## tetragonal Cu2GdLaO2Te2 in P4mm, #99
r2SCAN with spin–orbit coupling results
MAE per unit volume: 0.13 MJ/m³
MCA energy: 0.13 meV per magnetic atom